Compound, Case, Theory, Remark, Result
LaInO3 with the perovskite structure, "Pnma, cell relaxed at zero pressure, pseudocubic frame with a ≤ b ≤ c", DFT-LDA, this method missed its lab check, lattice parameter a 4.064 Å; b lattice parameter 4.083 Å; lattice parameter c 4.083 Å; unit-cell volume per formula unit (V/Z) 67.70 Å^3
"Ce-substituted Pca2₁ ZrO2, 25% of cation sites", "0 GPa, Zr24Ce8O64 quasirandom supercell, single configuration", r2SCAN meta-GGA, the polar phase is strongly distorted, lattice parameter a 5.348 Å; unit-cell parameter b 5.184 Å; lattice constant c 5.207 Å
wurtzite GaN co-doped with Mg (25% of cation sites) and Zr (25% of cation sites), "0 GPa, Ga24Mg12Zr12N48 quasirandom supercell, single configuration", r2SCAN meta-GGA, not checked against measurements, lattice parameter a 3.358 Å; lattice constant c 5.202 Å
"vacancy-compensated Nd-doped Pca2₁ HfO2, Nd on 6.25% of cation sites and vacancies on 1.56% of O sites", "film orientation (001), -2% biaxial strain, Hf30Nd2O63 simulation cell, one quasi-random structure", r2SCAN+rVV10, not checked against measurements, lattice parameter a 5.153 Å; unit-cell parameter b 4.940 Å; lattice constant c 5.152 Å